## Li3Nb2S11 (space group C2/c)
LDA results
average electron effective mass: 1.33 m₀